{"formula": "low-cristobalite SiO₂(101) (single-silanol coverage: 4.9 nm⁻²)", "case": "band of the Si-O stretch of OH bonded to Si and Sn (one mode per cell) at the reacting site before the step Sn-O-H* + HfCl4 → Sn-O-HfCl3* + HCl (earlier: SnCl4 binds at O-H and loses Cl as HCl, then H2O replaces the grafted group's Cl with OH, releasing HCl (three times)), 1.6 nm² cell", "xc": "rev-vdW-DF2", "mean bond length ⟨r⟩ of the stretching bonds [Å]": 1.687}